Simulation summary

monoclinic Mo16AgAu (C2/m, monoclinic), -1.6% uniaxial strain along [100] / DFT (PBEsol) / volume per atom 15.5 Å3/atom
tetragonal K6ZnCdH10 (I-42m, tetragonal) / PET-OMat-S (machine-learned potential) / volume per atom 18.6 Å3/atom
cubic In2Si (Fm-3m, cubic) / SCAN / volume per atom 25.0 Å3/atom
trigonal ZrNb2Si2C5 (P3m1, trigonal), P3m1 order with 10% unlike pairs / r2SCAN meta-GGA / volume per atom 13.1 Å3/atom